DFT results

When MnRhIr6 (Fmmm) is calculated with PBEsol+DMFT, the largest persistent d-electron local moment in the paramagnet is 2.277 Bohr magnetons and the highest instantaneous on-site magnetic moment of the d electrons is 2.896 Bohr magnetons. We ran PBEsol+DMFT on Pt3Ni3Mg2 (Pmmm) (on the lattice of Pt3Ni3Zn2) and found that its largest persistent d-electron local moment in the paramagnet is 0.324 Bohr magnetons, its highest instantaneous on-site magnetic moment of the d electrons is 1.017 Bohr magnetons and its quasiparticle mass enhancement factor m*/mb is 1.870.